Simulation summary

* SnW2S4Se2, neutral Sn-on-Se antisite (8-fold site) in a sheet, 27-atom cell, from the pure elements: GGA-PBEsol defect formation enthalpy ΔH_f 1.91 eV
* HfSc3Mg2 in P4/mmm, neutral Sc interstitial, 24-atom cell: rev-vdW-DF2 N(E) within ~0.4 eV of E_F 1.162 states/eV per atom